crystal; space group; case; theory; remark; result; lab value
Rb2HgGeTe4; I-42m; -; r2SCAN+rVV10; -; "modulus of rigidity (G) 11 GPa; Young's modulus E 28 GPa"; -
ZnAlAsS; R3m; -; G₀W₀@r2SCAN (with r2SCAN's spin-orbit coupling added); -; "calculated direct QP gap (G₀W₀+SOC) 2.62 eV; calculated G₀W₀+SOC gap difference Eg(direct) − Eg(fundamental) 0.00 eV"; -
Li8TaNb7O24; R3; -; HSE06; -; "lattice thermal conductivity along the a axis at room temperature from the Boltzmann transport equation with HSE06 3.14 W/(m·K); lattice thermal conductivity along the b axis at room temperature from the Boltzmann transport equation with HSE06 3.14 W/(m·K); c-axis lattice thermal conductivity at room temperature from the Boltzmann transport equation with HSE06 3.83 W/(m·K); phonon mean free path at 50% cumulative lattice thermal conductivity at room temperature (BTE, HSE06) 15.2 nm; mean lattice contribution to the thermal conductivity at room temperature with all elements monoisotopic (Boltzmann equation, HSE06) 3.38 W/(m·K); relative contribution of four-phonon processes to the scattering of heat-carrying modes at room temperature, from the Boltzmann transport equation with HSE06 6.0 %"; -
Hf3O; R-3c; -; r2SCAN, from the Fermi surface; -; directionally averaged Drude plasma energy 2.17 eV; -
Cu2MgIn2S5 (101); C2221; -; r2SCAN+rVV10; -; IP 5.28 eV; -
HfTi4Bi4; I4/m; no spin; r²SCAN; -; formation energy from the elements -0.22 eV atom⁻¹; -
Sc2Mo; P4/nmm; -; r2SCAN, for the best-conducting or the mean polarisation; above a zero of ε1 at 1.90 eV that is too damped to count; Epl of the lowest plasmon mode (best-conducting or average polarization) 11.60 eV; -
InNb2O6; C2/m; -; r²SCAN; -; "spectral width of the transparent region above the lowest plasmon frequency 2.70 eV; spectral width of the hyperbolic region 0.22 eV; CIELAB chroma 22; CIELAB L* 33; redness (a*) 20; b* component in CIE L*a*b* color space -9"; -
Mn2Ni5Ge; Pbam; -; r²SCAN; -; "modulus of rigidity (G) 79 GPa; Young's modulus E 206 GPa"; -
chalcopyrite lithium indium telluride; I-42d; -; r2SCAN+rVV10, for one domain at 0 K; -; unsigned longitudinal piezoelectric modulus d in the c direction 0.0 pC/N; -
tetragonal scheelite bismuth vanadate; -; -; r²SCAN; -; bulk modulus 138 GPa; BiVO4 (C2/c): bulk modulus = 150 GPa
InGa2AlO6; C2/c; -; PBEsol; -; mean atomic volume 11.1 Å3/atom; -